First-principles data

CsTl2TaSe4 (I-42m) | PBEsol | frequency of the lowest Γ-point optical mode (negative values denote imaginary frequencies): 20.69 1/cm